BaEr6Ir2Po2 (Imm2) by DFT-r2SCAN => energy of formation -0.90 eV per atom
ErCuS2 (Pnma) by DFT-r2SCAN => energy of formation -1.61 eV per atom
Na2LiAlF6 (P21/c) by r2SCAN+rVV10 => energy of formation -3.49 eV per atom
Li2SnSe3 (Imm2) by r2SCAN+rVV10 => energy of formation -0.94 eV per atom
MgFeGe2O6 (C2/c) by r2SCAN+U => energy of formation -2.10 eV per atom
BaAl2Se4 (P4/nbm) by r2SCAN+rVV10 => energy of formation -1.52 eV per atom
CoRhGe2 (P21/m) by DFT-r2SCAN => energy of formation -0.31 eV per atom
VMo2Re (Immm) by DFT-r2SCAN => energy of formation -0.18 eV per atom